Simulation summary

MoNbS2Se2 in P-1, neutral missing niobium atom (v_Nb), 24-site supercell / v2-sregTM (remark: doubtful: the average over energy may be far from the value at the Fermi level itself, and can even change the other way) / D(E) averaged from about 0.4 eV below to about 0.4 eV above E_F 0.425 states/eV per atom
Al4Cu3PdLa2 in C222, lithium on the copper site (Li_Cu) (4-fold site), 1 in every 9 substituted / PBEsol / D(E) averaged from about 0.4 eV below to about 0.4 eV above E_F 0.677 states/eV per atom
TiTa2NbC4 in P4/mmm, neutral Ta-on-Nb antisite, 32-atom cell / r²SCAN / D(E) averaged from about 0.4 eV below to about 0.4 eV above E_F 0.305 states/eV per atom
Sn2Pd9Fe in P4/mmm / MVS / D(E) averaged from about 0.4 eV below to about 0.4 eV above E_F 0.498 states/eV per atom / spin polarisation near the Fermi level -15.66 % / maximum spin magnetic moment on a single atom 3.560 μ_B
CuIr7 in Fm-3m, neutral iridium-on-copper antisite defect (Ir_Cu), 32-site supercell / r²SCAN / D(E) averaged from about 0.4 eV below to about 0.4 eV above E_F 0.956 states/eV per atom
RhRu5 in P-6m2, neutral nitrogen at an interstitial site (N_i), 54-site supercell / HSE06 / D(E) averaged from about 0.4 eV below to about 0.4 eV above E_F 0.707 states/eV per atom
Hf2Ti2VN5 in R-3m, neutral Hf-on-Ti antisite, 40-atom cell / PBEsol / D(E) averaged from about 0.4 eV below to about 0.4 eV above E_F 0.417 states/eV per atom
Nb2ZrC3 in Immm, neutral nitrogen at an interstitial site (N_i), 30-site supercell / SCAN+rVV10 / D(E) averaged from about 0.4 eV below to about 0.4 eV above E_F 0.296 states/eV per atom
Sn4IrRuCa2 in Amm2, copper on the iridium site (Cu_Ir), 1 in every 4 substituted / PBEsol / D(E) averaged from about 0.4 eV below to about 0.4 eV above E_F 0.452 states/eV per atom
Ti4AuZn in P4/mmm, Nb substituting for Ti (next to 8 Ti and 4 Zn), 1 in 16 / WC / D(E) averaged from about 0.4 eV below to about 0.4 eV above E_F 0.829 states/eV per atom
Ta2HfK3O9 in P-3m1, neutral missing potassium atom (v_K) (site 1 of 2), 45-site supercell / r2SCAN+SOC / D(E) averaged from about 0.4 eV below to about 0.4 eV above E_F 0.451 states/eV per atom
RhGa4Al in I4/mcm / LDA / D(E) averaged from about 0.4 eV below to about 0.4 eV above E_F 0.351 states/eV per atom